Simulation summary

Compound; Symmetry; Case; Functional; Defect formation energy [eV]
TlInTe5 (thallium indium telluride); I-4; Tl_i[0] defect, 28-atom cell, from the pure elements; MACE-MPA-0 (machine-learned potential); -0.36
HfSiSe; P4/nmm; neutral Si vacancy, 24-atom cell, from the pure elements; PBE; 2.26